First-principles data

With r²SCAN, we obtain for intermetallic Ti6PdPt in Pm-3, No. 200 ((110) biaxial strain, ε = +0.75%) a mean density of states in a window of roughly ±0.2 eV centred on EF of 1.220 states/eV per atom, a strain energy per atom of 1.061 meV atom⁻¹ and a direction-averaged in-plane stress σip (positive for tension) of 1.425 GPa.